Simulation summary

r2SCAN run on Bi impurity at the Σ5 (310)[001] symmetric tilt grain boundary in face-centered cubic Au, X_Au substitutional at the GB, distance to GB plane 1.3 Å, one X atom per 0.54 nm² (remark: this method missed its lab check) finished: segregation energy from a substitutional site in bulk Au (negative if bound) = -0.61 eV